{"compound": "CsCl-type ammonium chloride", "space_group": "P-43m, No. 215", "method": "vdW-DF2", "C33 [GPa]": 45.0, "C44 [GPa]": 11.4, "C66 [GPa]": 11.4}
{"compound": "hexagonal Ti2CS", "space_group": "P63/mmc, No. 194", "method": "r²SCAN0", "C33 [GPa]": 410, "C44 [GPa]": 175, "C66 [GPa]": 114}